{"formula": "CsAlTe3", "sg": "P21/c", "xc": "r2SCAN+rVV10", "bulk modulus [GPa]": 13}
{"formula": "rhombohedral SrRh3Si7", "sg": "R-3c, rhombohedral", "xc": "DFT-r2SCAN", "electrons per atom (filled shells, Rh 4d)": 8.4, "band centre from the Fermi level (filled shells, Rh 4d) [eV]": -3.33, "electrons per atom (filled shells, Si 3p)": 2.7, "band centre from the Fermi level (filled shells, Si 3p) [eV]": -4.14}